cubic AlNb3 [Pm-3n, #223], free-standing [110] nanowire (d = 0.86 nm), modeled as a periodic Al6Nb18 cell of 24 atoms
functional: DFT-r2SCAN
remark: magnetic here, unlike the bulk, perhaps spuriously
average change in bond distances from the unrelaxed bulk cut to the optimized geometry: -3.3 %
max. NW cross-sectional width (nucleus to nucleus): 7.5 Å

OsSi [Pm-3m], free-standing 0.97 nm diameter [110] nanowire, 24 atoms per repeat, as Os12Si12
functional: DFT-r2SCAN
average change in bond distances from the unrelaxed bulk cut to the optimized geometry: -1.4 %
max. NW cross-sectional width (nucleus to nucleus): 8.8 Å